First-principles data

When Sn3AlPd4Y2 in P-4m2, no. 115 is calculated with r²SCAN, the number of electrons in occupied 4d states per Y atom is 1.9, the barycentre of the filled part of the Y 4d band referenced to the Fermi energy is -2.09 eV, the number of electrons in occupied 4d states per Pd atom is 9.3, the barycentre of the filled part of the Pd 4d band referenced to the Fermi energy is -3.54 eV, the number of electrons in occupied 3p states per Al atom is 2.2 and the barycentre of the filled part of the Al 3p band referenced to the Fermi energy is -3.14 eV. When Pd4Ti2ZrAs4 in Pm, no. 6 is calculated with r²SCAN, the number of electrons in occupied 4s states per As atom is 1.6, the barycentre of the filled part of the As 4s band referenced to the Fermi energy is -12.00 eV, the number of electrons in occupied 4p states per As atom is 3.7 and the barycentre of the filled part of the As 4p band referenced to the Fermi energy is -4.09 eV. We ran r2SCAN+rVV10 on Nb4OTe9I4 in C2/c, no. 15 and found that its number of electrons in occupied 4d states per Nb atom is 3.9, its occupied Nb 4d band center relative to the valence band maximum is -2.83 eV, its number of electrons in occupied 2p states per O atom is 4.7, its occupied O 2p band center relative to the valence band maximum is -7.70 eV, its number of electrons in occupied 5s states per Te atom is 1.8 and its occupied Te 5s band center relative to the valence band maximum is -11.44 eV. We ran r²SCAN on La7Ir2Sn2 in Imm2 and found that its number of electrons in occupied 5d states per La atom is 2.1, its barycentre of the filled part of the La 5d band referenced to the Fermi energy is -1.83 eV, its number of electrons in occupied 4f states per La atom is 0.2, its barycentre of the filled part of the La 4f band referenced to the Fermi energy is -1.69 eV, its number of electrons in occupied 5d states per Ir atom is 8.0 and its barycentre of the filled part of the Ir 5d band referenced to the Fermi energy is -2.68 eV. When In2AuY in P4/mmm, no. 123 is calculated with r²SCAN, the number of electrons in occupied 4d states per Y atom is 2.3, the barycentre of the filled part of the Y 4d band referenced to the Fermi energy is -2.25 eV, the number of electrons in occupied 5d states per Au atom is 9.6, the barycentre of the filled part of the Au 5d band referenced to the Fermi energy is -4.57 eV, the number of electrons in occupied 5s states per In atom is 1.2 and the barycentre of the filled part of the In 5s band referenced to the Fermi energy is -5.48 eV. We ran r²SCAN on AlMg3La4 in P4/mmm, no. 123 and found that its number of electrons in occupied 5d states per La atom is 2.6, its barycentre of the filled part of the La 5d band referenced to the Fermi energy is -1.25 eV, its number of electrons in occupied 4f states per La atom is 0.1, its barycentre of the filled part of the La 4f band referenced to the Fermi energy is -0.75 eV, its number of electrons in occupied 3p states per Al atom is 2.0 and its barycentre of the filled part of the Al 3p band referenced to the Fermi energy is -1.50 eV. We ran r²SCAN on CuCaSrSi3 in Fmmm, no. 69 and found that its number of electrons in occupied 3d states per Cu atom is 9.8, its barycentre of the filled part of the Cu 3d band referenced to the Fermi energy is -3.46 eV, its number of electrons in occupied 3p states per Si atom is 3.5 and its barycentre of the filled part of the Si 3p band referenced to the Fermi energy is -2.91 eV. When NbFeCoAl in F-43m is calculated with r²SCAN, the number of electrons in occupied 4d states per Nb atom is 4.4, the barycentre of the filled part of the Nb 4d band referenced to the Fermi energy is -3.06 eV, the number of electrons in occupied 3d states per Fe atom is 6.9, the barycentre of the filled part of the Fe 3d band referenced to the Fermi energy is -1.96 eV, the number of electrons in occupied 3d states per Co atom is 7.8 and the barycentre of the filled part of the Co 3d band referenced to the Fermi energy is -2.56 eV. We ran r2SCAN+U on Li2CaUF8 in I-4 and found that its number of electrons in occupied 6d states per U atom is 1.2, its occupied U 6d band center relative to the valence band maximum is -5.68 eV, its number of electrons in occupied 5f states per U atom is 2.5, its occupied U 5f band center relative to the valence band maximum is -1.11 eV, its number of electrons in occupied 2p states per F atom is 5.6 and its occupied F 2p band center relative to the valence band maximum is -4.58 eV. When CrSbSe4 in C2/m, no. 12 is calculated with r2SCAN+rVV10, the number of electrons in occupied 3d states per Cr atom is 4.7, the barycentre of the filled part of the Cr 3d band referenced to the Fermi energy is -1.89 eV, the number of electrons in occupied 5s states per Sb atom is 1.6, the barycentre of the filled part of the Sb 5s band referenced to the Fermi energy is -9.83 eV, the number of electrons in occupied 5p states per Sb atom is 2.6 and the number of electrons in occupied 4p states per Se atom is 4.4. When V2Ta2TiB6 in Cmmm, no. 65 is calculated with r²SCAN, the number of electrons in occupied 2p states per B atom is 2.6 and the barycentre of the filled part of the B 2p band referenced to the Fermi energy is -4.88 eV. When Pu3AgRb2O12 in R-3m, no. 166 is calculated with r2SCAN+U, the number of electrons in occupied 4p states per Rb atom is 6.0, the occupied Rb 4p band center relative to the valence band maximum is -9.48 eV, the number of electrons in occupied 4d states per Ag atom is 9.8, the occupied Ag 4d band center relative to the valence band maximum is -1.17 eV, the number of electrons in occupied 6d states per Pu atom is 1.6 and the occupied Pu 6d band center relative to the valence band maximum is -3.69 eV. When InNiSr in Pnma, no. 62 is calculated with r²SCAN, the number of electrons in occupied 3d states per Ni atom is 9.1, the barycentre of the filled part of the Ni 3d band referenced to the Fermi energy is -1.25 eV, the number of electrons in occupied 5s states per In atom is 1.5, the barycentre of the filled part of the In 5s band referenced to the Fermi energy is -5.49 eV, the number of electrons in occupied 5p states per In atom is 2.6 and the barycentre of the filled part of the In 5p band referenced to the Fermi energy is -2.07 eV. When Bi4La5As in I4/mmm, no. 139 is calculated with r2SCAN+rVV10, the number of electrons in occupied 5d states per La atom is 1.9, the number of electrons in occupied 4f states per La atom is 0.2, the barycentre of the filled part of the La 4f band referenced to the Fermi energy is -1.18 eV, the number of electrons in occupied 6s states per Bi atom is 1.6, the barycentre of the filled part of the Bi 6s band referenced to the Fermi energy is -10.18 eV and the number of electrons in occupied 6p states per Bi atom is 3.7. When Mn2AgGeTe4 in I-42m, no. 121 is calculated with r2SCAN+rVV10, the number of electrons in occupied 4d states per Ag atom is 9.9, the barycentre of the filled part of the Ag 4d band referenced to the Fermi energy is -4.37 eV, the number of electrons in occupied 3d states per Mn atom is 5.4, the barycentre of the filled part of the Mn 3d band referenced to the Fermi energy is -3.76 eV, the number of electrons in occupied 4s states per Ge atom is 1.7 and the barycentre of the filled part of the Ge 4s band referenced to the Fermi energy is -8.58 eV. When C12H18Cd3N12O2S4 in P-1, no. 2 is calculated with r2SCAN+rVV10, the number of electrons in occupied 4d states per Cd atom is 10, the occupied Cd 4d band center relative to the valence band maximum is -6.94 eV, the number of electrons in occupied 2p states per C atom is 2.6, the occupied C 2p band center relative to the valence band maximum is -5.98 eV, the number of electrons in occupied 2p states per O atom is 5.2 and the occupied O 2p band center relative to the valence band maximum is -3.42 eV.